Compound, Space group, Functional, VRH shear modulus G [GPa], Modulus of elasticity (Hill average) [GPa], C11 [GPa], C12 [GPa], C13 [GPa], C33 [GPa]
SnSiC2, P6_3mc, PET-OMat-S (machine-learned potential), 114.3, 275.9, 319.9, 85.82, 52.75, 391.0
Mg3Zn2O5, R-3m, rigid-ion Morse (force field), 105.4, 263.8, 320.4, 107.7, 101.8, 326.5